{"formula": "BSF", "sg": "Amm2", "case": "V_S[0], periodic cell with 24 atoms", "xc": "rVV10", "calculated largest spacing between adjacent energy levels near the Fermi level [eV]": 2.633, "calculated energy gap between occupied and unoccupied states [eV]": 2.633}